With harmonic transition-state theory on rev-vdW-DF2, we obtain for RuF4* dissociation into RuF3* and F* on Al-terminated RuAl(100) with 7.4 preadsorbed C atoms per nm² (1.07 nm² cell) (remark: this method missed its lab check on clean surfaces' barriers; the surface itself rearranges; the layer rearranges into a lower form than its reference; the layer has a lower arrangement that the search missed; the search may have missed a lower arrangement of the layer; may be too fast, as any rise to the separated fragments isn't counted; further bonds break past the saddle) a log10 kb (s⁻¹ per site, unit coverages) at 300 °C of 7.0.